When Mn3PtS8 in R-3m, #166 is calculated with HSE, the calculated band gap is 0.40 eV. When FeCuSb2Te2 in Pmc21 is calculated with PBEsol+DMFT (remark: not the ground state), the calculated band gap is 0.00 eV. We ran GGA-PBEsol on CuPbAsO4 in P-1 and found that its calculated band gap is 1.88 eV. When CrCo (001) in Pmma, #51 (17.2 Å slab) is calculated with DFT-LDA, the calculated band gap is 0.00 eV. We ran HSE on a (11-20) film of TlCdInBr6 (about 10 Å thick, with I for the outermost Br) and found that its calculated band gap is 3.45 eV. We ran HSE on Sc2IrCoGa4 (010) in Amm2, #38 (4.1 Å slab) and found that its calculated band gap is 0.00 eV. We ran HSE on MgGaAlS3Te in P1, #1 and found that its calculated band gap is 3.21 eV. When a (010) film of MnFe3Co (about 8 Å thick (on the ordered crystal's own axes)) is calculated with HISS, the calculated band gap is 0.00 eV.